With ωB97X-D3(BJ), we obtain for the transition state for conversion of Hf(CH3O)4 and PH3 into Hf(CH3O)3(PH2) and CH3OH by homogeneous vapor-phase protonolysis (singlet PES) a H-O distance (forming bond) of 1.21 Å and a H-O Mayer bond order (forming bond) of 0.41.